Computed values

Formula, System, Method, Remark, Log10 of the zero-point-corrected forward rate per second (at 125 °C), Log10 of the zero-point-corrected forward rate per second (at 400 °C)
"SiO2 on strained Si0.5Ge0.5(001), lattice-matched in-plane to Si", "Si dangling bond (backed by two Si and one Ge, a centre of the Pb family) near the interface, 0.9 Å into the Si0.5Ge0.5 from interface 1, total charge 0, reaction: Si-F + H2O → Si-OH + HF", RPBE + transition-state theory with a kT/h prefactor, one path at one site in one model; the reactants have a lower arrangement; not checked against measurements, 4.5, 8.2